{"compound": "magnesium orthotellurate", "space_group": "R-3", "method": "DD-r2SCANH with spin-orbit coupling", "computed band gap [eV]": 7.10}
{"compound": "VTlCl3", "space_group": "P63/mmc", "system": "(11-20)-oriented surface", "method": "r2SCAN+rVV10", "surface energy γ [J/m^2]": 0.25}
{"compound": "TiNaSi2O6", "space_group": "C2/c", "method": "r2SCAN meta-GGA", "remark": "the magnetic order is undecided", "site magnetic moment (max.) [μB]": 0.69, "magnetization [T]": 0.11, "energy gain of the FM state over the most stable alternative spin configuration [meV per magnetic atom]": 0.0}
{"compound": "Sc2Si", "space_group": "Pnma", "method": "r2SCAN meta-GGA", "shear modulus [GPa]": 50, "tensile modulus [GPa]": 125}